Simulation summary

MACE-MPA-0 (machine-learned potential) run on Ga4C (gallium carbide) (Pm-3m, No. 221) (remark: without LO-TO splitting) finished: highest zone-center phonon frequency = 342 cm⁻¹
MACE-MPA-0 (machine-learned potential) run on RbAuTe2 (rubidium gold telluride) (P63/mmc, No. 194) finished: lowest optical phonon at the zone centre (negative if imaginary) = 20.77 cm⁻¹